Calculated properties

Compound & Symmetry & System & Method & Result \\
\hline
YAu2Al & #225 & on the lattice of YAu2In & DFT-LDA & D(E) averaged from about 0.2 eV below to about 0.2 eV above EF 0.431 states/eV per atom; average vF 7.892 10⁵ m/s \\
Zr4GaSnC2 & #187 & - & PET-OMAD-S (machine-learned potential) & G_VRH 78.76 GPa; polycrystalline Young's modulus (Hill) 194.7 GPa; elastic stiffness c11 227.2 GPa; elastic stiffness c12 70.98 GPa; elastic stiffness c13 73.17 GPa; elastic stiffness c33 216.6 GPa \\